Q: What does r2SCAN ΔSCF give for an O atom (of a hydroxyl; neighbours Zn at 2.00 Å (which has 4 O), Zn at 2.01 Å (4 O), Zn at 2.06 Å (4 O); H at 0.998 Å; 1.0 Å from the defect) at interstitial H (charge -1; as a hydroxyl; nearest metals Zn at 2.4 Å, Zn at 2.4 Å, Zn at 2.5 Å, Zn at 2.5 Å and Ga at 2.6 Å) in reduced-density amorphous InGaZnO4 (ρ = 4.75 g cm⁻³) (remark: a learned potential made the glass; it may ionize in a larger cell; metals trap two of the electrons, and in HSE06 such forms are almost never as stable as charge +1; without the cell's charged background, about 0.2 eV higher per unit of positive charge)?
A: The O 1s core-level binding energy shift relative to the O average in the defect-free film is 1.01 eV.